Calculated properties

## gas-phase reaction Ir(C5Me5)(C2H4)2 + NH3 → Ir(NH2)(C2H4)2 + C5Me5H
transition-state theory on CCSD(T)//ωB97M-V results
remark: not checked against measurements; the saddle lies below the separated products; the barrier from the reactants' complex may be much higher
log10 of the pseudo-first-order rate coefficient (s⁻¹) at 200 °C under 100 Pa of the co-reactant: -21.1
log10 of the pseudo-first-order rate coefficient (s⁻¹) at 300 °C under 100 Pa of the co-reactant: -17.2
log10 of the pseudo-first-order rate coefficient (s⁻¹) at 400 °C under 100 Pa of the co-reactant: -14.4

## gas-phase reaction MoO2F2 + H2 → MoO2HF + HF
transition-state theory on ωB97M-V//PBE0-D3(BJ) results
remark: not checked against measurements
log10 of the pseudo-first-order rate coefficient (s⁻¹) at 200 °C under 100 Pa of the co-reactant: -13.6
log10 of the pseudo-first-order rate coefficient (s⁻¹) at 300 °C under 100 Pa of the co-reactant: -10.6
log10 of the pseudo-first-order rate coefficient (s⁻¹) at 400 °C under 100 Pa of the co-reactant: -8.4

## gas-phase reaction Al(OMe)3 + H2O → Al(OH)(OMe)2 + MeOH
transition-state theory on ωB97M(2)//PBE0-D3(BJ) results
remark: not checked against measurements; the saddle lies below the separated products; the reactants first form a complex; the barrier from the reactants' complex may be much higher
log10 of the pseudo-first-order rate coefficient (s⁻¹) at 400 °C under 100 Pa of the co-reactant: 6.8

## gas-phase reaction NbCl5 + SiH4 → NbHCl4 + SiH3Cl
transition-state theory on ωB97M(2)//PBE0-D3(BJ) results
remark: not checked against measurements
log10 of the pseudo-first-order rate coefficient (s⁻¹) at 200 °C under 100 Pa of the co-reactant: -5.4
log10 of the pseudo-first-order rate coefficient (s⁻¹) at 300 °C under 100 Pa of the co-reactant: -3.9
log10 of the pseudo-first-order rate coefficient (s⁻¹) at 400 °C under 100 Pa of the co-reactant: -2.8

## gas-phase reaction Te(tBu)2 + HF → Te(tBu)F + isobutane
transition-state theory on ωB97M-V//PBE0-D3(BJ) results
remark: not checked against measurements; the barrier from the reactants' complex may be much higher
log10 of the pseudo-first-order rate coefficient (s⁻¹) at 200 °C under 100 Pa of the co-reactant: -19.0
log10 of the pseudo-first-order rate coefficient (s⁻¹) at 300 °C under 100 Pa of the co-reactant: -15.1
log10 of the pseudo-first-order rate coefficient (s⁻¹) at 400 °C under 100 Pa of the co-reactant: -12.4

## gas-phase reaction TiEt4 + H2S → TiEt3(SH) + C2H6
transition-state theory on ωB97M(2)//PBE0-D3(BJ) results
remark: not checked against measurements; the barrier from the reactants' complex may be much higher
log10 of the pseudo-first-order rate coefficient (s⁻¹) at 200 °C under 100 Pa of the co-reactant: -2.4
log10 of the pseudo-first-order rate coefficient (s⁻¹) at 300 °C under 100 Pa of the co-reactant: -1.7
log10 of the pseudo-first-order rate coefficient (s⁻¹) at 400 °C under 100 Pa of the co-reactant: -1.2

## the gas-phase reaction PEt3 + HF → PEt2F + C2H6
transition-state theory on ωB97M-V//PBE0-D3(BJ) results
remark: not checked against measurements; the barrier from the reactants' complex may be much higher
log10 of the pseudo-first-order rate coefficient (s⁻¹) at 200 °C under 100 Pa of the co-reactant: -23.7
log10 of the pseudo-first-order rate coefficient (s⁻¹) at 300 °C under 100 Pa of the co-reactant: -19.0
log10 of the pseudo-first-order rate coefficient (s⁻¹) at 400 °C under 100 Pa of the co-reactant: -15.7

## gas-phase reaction MoCp(allyl)(CO)2 + H2 → Mo(allyl)H(CO)2 + CpH
transition-state theory on ωB97M-V//PBE0-D3(BJ) results
remark: not checked against measurements; the saddle lies below the separated products; oxidative addition wasn't searched
log10 of the pseudo-first-order rate coefficient (s⁻¹) at 200 °C under 100 Pa of the co-reactant: -22.2
log10 of the pseudo-first-order rate coefficient (s⁻¹) at 300 °C under 100 Pa of the co-reactant: -17.5
log10 of the pseudo-first-order rate coefficient (s⁻¹) at 400 °C under 100 Pa of the co-reactant: -14.2